PET-MAD-S 1.6 (machine-learned potential) predicts that Na3ZnF6 (C2/m) has an E_form of -2.6 eV/atom.
DFT-PBEsol gives MgCdGe2P4 (I-4) an E_form of -0.2 eV/atom.
HSE06+D3(BJ) predicts that Ti2Te5Se (Pm) has an E_form of -0.7 eV/atom.
r2SCAN+SOC gives ZnAl2SiN4 (I-42m) an E_form of -1.3 eV/atom.